Calculated properties

1. CuAu-ordered InCuSe2: GGA-PBEsol elastic Debye temperature 227.4 K; vs experimental value: InCuSe2 (chalcopyrite, I-42d): Debye temperature 222 K (calorimetric, 0 K value, low-temperature specific heat)
2. Ag2SrGeS4 (#23): GGA-PBEsol (remark: without LO-TO splitting) highest zone-center phonon 384 cm⁻¹
3. Rb2Ag2SeTe (P-6m2): GGA-PBEsol formation energy -0.6 eV per atom
4. Ag2CdSiSeTe3 (Cm), -2.4% biaxial strain in the (100) plane: HISS lowest optical phonon at the zone centre (negative if imaginary) 31.75 cm⁻¹
5. RhBa4AsBrCl (#10): SevenNet-0 (machine-learned potential) volume 37 Å³ per atom
6. ordered Na0.25Li0.75Cl0.75Br0.25 (#221): HSE computed band gap 6.9 eV
7. ordered Ga2.5Al0.5N2Sb (#25): MACE-MPA-0 (machine-learned potential) volume 16 Å³ per atom
8. In3Ga2As4Sb (R3m), +2% biaxial strain in the (0001) plane: r²SCAN+D3(BJ)-ATM computed band gap 0.0 eV
9. YTaGe (P4/nmm): HSE elastic constant C33 202.8 GPa, elastic constant C44 70.89 GPa, Poisson's ratio (Hill average) 0.294
10. ScZn2LiO4 (#121): r²SCAN density 4.295 g/cm³, mean distance to the nearest neighbour 1.976 Å, lattice constant a 4.548 Å, lattice constant c 9.222 Å, mean distance from the Sc site to its 4 nearest neighbours 1.984 Å
11. LaAuSeTe (R-3m): optB88-vdW density of states within about 0.2 eV of the Fermi level 0.030 states/eV per atom
12. CsBaP (P4/nmm): GGA-PBEsol bulk modulus 20 GPa
13. ZnIr2Zr (#225), lattice parameters set to ZrCu2Zn values: r²SCAN (remark: doubtful) electron-phonon coupling constant λ 0.038, electrons' mean free path at 300 K 73.61 nm
14. Pb3Se2Te (#44), lattice parameters set to Hg3Se2Te values: r²SCAN lowest optical phonon at the zone centre (negative if imaginary) 23.88 cm⁻¹
15. hawleyite (CdS), [110] axis strained uniaxially by -1%: GLLB-SC computed smallest direct gap 2.254 eV; vs experimental value: unstrained CdS (sphalerite, F-43m): band gap 2.4 eV
16. AlPGeS (#156), lattice parameters set to AlPSiS values: HSE06+D3 lowest optical phonon at the zone centre (negative if imaginary) 81.28 cm⁻¹
17. NaAgIn2Se3Te (P1): GGA-PBEsol electron effective mass 0.09 electron masses
18. ZrGeO4 (#141), (001) plane strained biaxially by -0.5%: HSE computed band gap 6.3 eV
19. ZrTl2Br6 (#148): rVV10 hole mass (harmonic mean over directions) 1.303 m_e
20. InN (F-43m), -1.5% biaxial strain in the (110) plane: GGA-PBEsol lowest optical phonon at the zone centre (negative if imaginary) 461.2 cm⁻¹
21. Zn3Ga3Si2TaO14 (P321): r²SCAN formation energy -2.3 eV per atom
22. NaSbO2 (C2/c): HSE computed band gap 2.3 eV
23. BaIrH6 (R-3m): HSE (remark: without LO-TO splitting) highest zone-center phonon 2159 cm⁻¹
24. Al2InPAs2 (#44): r²SCAN volume 24 Å³ per atom